Calculated properties

compound	space group	theory	result
Ir2ZrSi	Cmcm	r²SCAN	r2SCAN superconducting coherence length in the clean limit 469 nm; r2SCAN London penetration depth λ$_{L}$ in the clean limit 72 nm; electron–phonon coupling constant times mean square phonon energy in r2SCAN 153 meV²; logarithmic average phonon frequency ω$_{log}$ in r2SCAN 14.2 meV
CaZn$_{5}$	P6/mmm, #191	r²SCAN	r2SCAN superconducting coherence length in the clean limit 1919 nm; r2SCAN London penetration depth λ$_{L}$ in the clean limit 38 nm; electron–phonon coupling constant times mean square phonon energy in r2SCAN 99 meV²; logarithmic average phonon frequency ω$_{log}$ in r2SCAN 12.9 meV
AlHf$_{4}$N$_{3}$	P6$_{3}$/mmc, #194	r²SCAN	r2SCAN superconducting coherence length in the clean limit 754 nm; r2SCAN London penetration depth λ$_{L}$ in the clean limit 79 nm; electron–phonon coupling constant times mean square phonon energy in r2SCAN 638 meV²; logarithmic average phonon frequency ω$_{log}$ in r2SCAN 26.4 meV
CaNbO3	Pnma	r²SCAN	r2SCAN superconducting coherence length in the clean limit 3171 nm; r2SCAN London penetration depth λ$_{L}$ in the clean limit 56 nm; electron–phonon coupling constant times mean square phonon energy in r2SCAN 654 meV²; logarithmic average phonon frequency ω$_{log}$ 34.1 meV
Pd6HgTe2	I4mm	r²SCAN	r2SCAN superconducting coherence length in the clean limit 1025 nm; r2SCAN London penetration depth λ$_{L}$ in the clean limit 76 nm; electron–phonon coupling constant times mean square phonon energy in r2SCAN 53 meV²; logarithmic average phonon frequency ω$_{log}$ in r2SCAN 9.2 meV
TbNiGa$_{4}$	Cmcm, #63	r²SCAN	r2SCAN superconducting coherence length in the clean limit 1077 nm; London magnetic penetration depth of the defect-free crystal 50 nm; electron–phonon coupling constant times mean square phonon energy in r2SCAN 108 meV²; logarithmic average phonon frequency ω$_{log}$ in r2SCAN 12.7 meV
Rh$_{8}$Ir	I4/mmm, #139	r²SCAN	r2SCAN superconducting coherence length in the clean limit 1071 nm; r2SCAN London penetration depth λ$_{L}$ in the clean limit 28 nm; electron–phonon coupling constant times mean square phonon energy in r2SCAN 196 meV²; logarithmic average phonon frequency ω$_{log}$ 20.9 meV
Pd$_{8}$GaGe$_{2}$	C2/m, #12	r²SCAN	r2SCAN superconducting coherence length in the clean limit 1256 nm; r2SCAN London penetration depth λ$_{L}$ in the clean limit 50 nm; λ × mean-squared phonon energy 65.3 meV²; logarithmic average phonon frequency ω$_{log}$ in r2SCAN 7.2 meV
Hf$_{3}$GeN	Cmcm, #63	r²SCAN	r2SCAN superconducting coherence length in the clean limit 1051 nm; London magnetic penetration depth of the defect-free crystal 68 nm; electron–phonon coupling constant times mean square phonon energy in r2SCAN 313 meV²; logarithmic average phonon frequency ω$_{log}$ in r2SCAN 18.9 meV
Ca3IrSi3	Cmcm	r²SCAN	r2SCAN superconducting coherence length in the clean limit 3626 nm; r2SCAN London penetration depth λ$_{L}$ in the clean limit 77 nm; electron–phonon coupling constant times mean square phonon energy in r2SCAN 222 meV²; logarithmic average phonon frequency ω$_{log}$ 20.8 meV
TaPt3	Pmmn	r²SCAN	r2SCAN superconducting coherence length in the clean limit 809 nm; r2SCAN London penetration depth λ$_{L}$ in the clean limit 63 nm; λ × mean-squared phonon energy 87.6 meV²; logarithmic average phonon frequency ω$_{log}$ in r2SCAN 12.6 meV
MgCu4In	F-43m	r²SCAN	r2SCAN superconducting coherence length in the clean limit 6357 nm; r2SCAN London penetration depth λ$_{L}$ in the clean limit 34 nm; electron–phonon coupling constant times mean square phonon energy in r2SCAN 104 meV²; logarithmic average phonon frequency ω$_{log}$ in r2SCAN 13.7 meV